Crystal	Symmetry	System	Functional	Element-resolved orbital moment for the most magnetic element [Bohr magnetons]
tetragonal TiMnPt₂	P4/mmm, no. 123	lattice parameters set to ZrMnPt₂ values	WC	0.048